DFT results

| Crystal | Space group | System | Functional | Remark | Energy of substitution [eV] |
|---|---|---|---|---|---|
| zinc-blende HgSe | F-43m | P substituting for Hg, 1 in 16 | HSE | doubtful: it includes the strain energy of another functional's geometry | 2.90 |
| La2PdCu3Al4 | C222 | Li substituting for Cu (4-fold site), 1 in 9 | SevenNet-0 (machine-learned potential) | - | 0.25 |